- USbAsO₆, sheet, +1% biaxial strain in its plane: HSE06 (remark: doubtful) E_vac − E_VBM 6.95 eV
- ordered Cs₀.₅K₀.₅AlPb [P4mm, no. 99]: PET-MAD-S 1.6 (machine-learned potential) stiffness matrix element C44 1.65 GPa, Poisson's ratio (Voigt–Reuss–Hill average) 0.244
- Nb₂SrBa₃O₉ [P3̄m1, no. 164], +6.75% shear strain between [0001] and [11-20]: DD-r2SCANH calculated direct band gap 5.115 eV
- CuNiZr₄ [I422, no. 97]: r²SCAN formation energy -0.21 eV/atom
- PdPtRhCr [P4mm, no. 99], -3% biaxial strain in the (100) plane: r²SCAN magnetic moment 0.00 μB/atom
- TiW4 [I4/m]: PET-OMat-S (machine-learned potential) compression modulus 249 GPa
- WTi₃HfC₅ [R3m, no. 160]: r²SCAN D_calc 8.824 g/cc, mean nearest-neighbour (NN) spacing 2.187 Å, lattice constant a 3.110 Å, c lattice constant 38.14 Å, avg. NN distance at the W site (6 neighbors) 2.182 Å
- Sr₂BO₃Br [P321, no. 150]: PBEsol (remark: doubtful: the cell is unstable against strain in DFT) stiffness matrix element C11 40.17 GPa, stiffness matrix element C12 47.74 GPa, stiffness matrix element C13 7.60 GPa, stiffness matrix element C33 31.17 GPa, stiffness matrix element C44 -12.25 GPa